Computed values

ωB97M-V//ωB97X-D3(BJ) gives the gas-phase dissociative ionization e⁻ + BPhCl2 → BPhCl⁺ + Cl + 2 e⁻ (remark: not checked against measurements) a thermodynamic energy threshold E_thr at 0 K of 11.53 eV.
CCSD(T)//ωB97X-D3(BJ) gives the gas-phase dissociative ionization e⁻ + Ga(MeCp)Me → Ga(MeCp) + CH3⁺ + 2 e⁻ (remark: not checked against measurements) a thermodynamic energy threshold E_thr at 0 K of 10.09 eV.
PBE0-D3(BJ)//ωB97X-D3(BJ) predicts that the gas-phase ion-pair formation e⁻ + W(CO)5(PMe3) → W(CO)4(PMe3)⁻ + CO⁺ + e⁻ (remark: not checked against measurements) has a thermodynamic energy threshold E_thr at 0 K of 14.45 eV.
r2SCAN-D4//ωB97X-D3(BJ) gives the gas-phase dissociative ionization e⁻ + V(NtBu)I3 → VI3 + NtBu⁺ (rearranged) + 2 e⁻ (remark: not checked against measurements; the double hybrid and the other functionals disagree) a thermodynamic energy threshold E_thr at 0 K of 10.20 eV.
r2SCAN-D4//ωB97X-D3(BJ) gives the gas-phase ion-pair formation e⁻ + Hf(SiCl3)(NMe2)3 → Hf(SiCl3)(NMe2)2⁺ (rearranged) + NMe2⁻ + e⁻ (remark: not checked against measurements) a thermodynamic energy threshold E_thr at 0 K of 8.89 eV.
B2GP-PLYP-D3(BJ)//ωB97X-D3(BJ) predicts that the gas-phase dissociative electron attachment e⁻ + La(NH2)(OEt)2 → La(OEt)2 + NH2⁻ (remark: not checked against measurements) has a thermodynamic energy threshold E_thr at 0 K of 3.15 eV.
ωB97M-V//ωB97X-D3(BJ) predicts that the gas-phase dissociative electron attachment e⁻ + SnMe3(NiPr2) → SnMe2(NiPr2) + CH3⁻ (remark: not checked against measurements) has a thermodynamic energy threshold E_thr at 0 K of 2.80 eV.
B2GP-PLYP-D3(BJ)//ωB97X-D3(BJ) gives the gas-phase ion-pair formation e⁻ + La(SiMe3)Cl2 → LaCl2⁻ + SiMe3⁺ + e⁻ (remark: not checked against measurements) a thermodynamic energy threshold E_thr at 0 K of 7.27 eV.
PBE0-D3(BJ)//ωB97X-D3(BJ) gives the gas-phase dissociative electron attachment e⁻ + PH2(hmds) → PH(hmds)⁻ + H (hmds: bis(trimethylsilyl)amido) (remark: not checked against measurements) a thermodynamic energy threshold E_thr at 0 K of 2.00 eV.
CCSD(T)//ωB97X-D3(BJ) predicts that the gas-phase dissociative electron attachment e⁻ + Te(NEt2)(OH) → Te(OH) + NEt2⁻ (remark: not checked against measurements) has a thermodynamic energy threshold E_thr at 0 K of 1.31 eV.
B2GP-PLYP-D3(BJ)//ωB97X-D3(BJ) gives the gas-phase dissociative electron attachment e⁻ + PdCl2(tmeda) → PdCl2⁻ + tmeda (tmeda: tetramethylethylenediamine) (remark: not checked against measurements) a thermodynamic energy threshold E_thr at 0 K of -0.60 eV.
r2SCAN-D4//ωB97X-D3(BJ) gives the gas-phase dissociative ionization e⁻ + Co(EtCp)F → Co(EtCp)⁺ + F + 2 e⁻ (remark: not checked against measurements) a thermodynamic energy threshold E_thr at 0 K of 11.93 eV.
B2GP-PLYP-D3(BJ)//ωB97X-D3(BJ) predicts that the gas-phase dissociative electron attachment e⁻ + YCp2(SH) → YCp(SH)⁻ + Cp (remark: not checked against measurements) has a thermodynamic energy threshold E_thr at 0 K of 3.95 eV.
PBE0-D3(BJ)//ωB97X-D3(BJ) gives the gas-phase dissociative electron attachment e⁻ + NbCl5(SMe2) → NbCl4(SMe2)⁻ + Cl (remark: not checked against measurements) a thermodynamic energy threshold E_thr at 0 K of 0.55 eV.
ωB97M-V//ωB97X-D3(BJ) predicts that the gas-phase ion-pair formation e⁻ + Cu(NMe2) → Cu⁻ + NMe2⁺ (rearranged) + e⁻ (remark: not checked against measurements) has a thermodynamic energy threshold E_thr at 0 K of 6.53 eV.
ωB97M-V//ωB97X-D3(BJ) predicts that the gas-phase dissociative ionization e⁻ + ZrF2(NMe2)2 → ZrF2(NMe2) + NMe2⁺ (rearranged) + 2 e⁻ (remark: not checked against measurements) has a thermodynamic energy threshold E_thr at 0 K of 9.50 eV.
PBE0-D3(BJ)//ωB97X-D3(BJ) predicts that the gas-phase dissociative ionization e⁻ + CoCp(thf) → CoCp + THF⁺ + 2 e⁻ (thf: tetrahydrofuran) (remark: not checked against measurements) has a thermodynamic energy threshold E_thr at 0 K of 10.09 eV.
ωB97M-V//ωB97X-D3(BJ) gives the gas-phase dissociative ionization e⁻ + Ti(OMe)3(OSiMe3) → Ti(OMe)3⁺ + OSiMe3 + 2 e⁻ (remark: not checked against measurements) a thermodynamic energy threshold E_thr at 0 K of 11.44 eV.
CCSD(T)//ωB97X-D3(BJ) gives the gas-phase dissociative electron attachment e⁻ + SnCl2(PMe3) → SnCl2⁻ + PMe3 (remark: not checked against measurements) a thermodynamic energy threshold E_thr at 0 K of -0.50 eV.
CCSD(T)//ωB97X-D3(BJ) predicts that the gas-phase dissociative electron attachment e⁻ + MgCl(NHtBu) → MgCl + NHtBu⁻ (remark: not checked against measurements) has a thermodynamic energy threshold E_thr at 0 K of 2.58 eV.
ωB97M-V//ωB97X-D3(BJ) predicts that the gas-phase ion-pair formation e⁻ + TeMe(OtBu) → Te(OtBu)⁺ + CH3⁻ + e⁻ (remark: not checked against measurements) has a thermodynamic energy threshold E_thr at 0 K of 10.13 eV.
CCSD(T)//ωB97X-D3(BJ) gives the electron-induced dipolar dissociation of gaseous WI6 into I⁻ and WI5⁺ (remark: not checked against measurements; some of this molecule's thresholds have a large triples correction; a ground state's spin is unsure; the neutral has a lower form) a thermodynamic energy threshold E_thr at 0 K of 5.38 eV.
r2SCAN-D4//ωB97X-D3(BJ) gives the gas-phase dissociative ionization e⁻ + Zr(OMe)3(OSiMe3) → Zr(OMe)3 + OSiMe3⁺ (rearranged) + 2 e⁻ (remark: not checked against measurements) a thermodynamic energy threshold E_thr at 0 K of 11.60 eV.
B2GP-PLYP-D3(BJ)//ωB97X-D3(BJ) predicts that the gas-phase ion-pair formation e⁻ + PCl2(NiPr2) → PCl(NiPr2)⁺ + Cl⁻ + e⁻ (remark: not checked against measurements) has a thermodynamic energy threshold E_thr at 0 K of 6.22 eV.